crystal  space group  method  reflectance at 450 nm [%]  reflectance at 550 nm [%]  reflectance at 633 nm [%]  reflectance at 650 nm [%]
hexagonal La3Rh2PtSn3  P-62m  DFT-r2SCAN  52  51  52  53
Mg3Ga3Sn  P63/m  DFT-r2SCAN  84  83  83  83
monoclinic Cu8Au2Ge  C2/m  DFT-r2SCAN  60  67  70  71
orthorhombic BaAg4Ga2  Cmmm  DFT-r2SCAN  59  60  58  58
orthorhombic Y3RuRh2  Cmmm  DFT-r2SCAN  37  44  51  53
tetragonal LaNi2Ga2  I4/mmm  DFT-r2SCAN  49  54  62  62
W2RhB2  Immm  DFT-r2SCAN  54  58  60  60
monoclinic Y6SbTe5  C2/m  r2SCAN+rVV10  21  13  20  24
trigonal Hf6CO  P-31c  DFT-r2SCAN  49  48  48  48
cubic ordered Ta0.75Nb0.25  Fm-3m  DFT-r2SCAN  45  39  50  55
hexagonal Ca3RhIn3Sn2  P-62m  DFT-r2SCAN  45  56  56  56
rhombohedral ZnSn3Sb4  R3m  r2SCAN+rVV10  43  42  38  38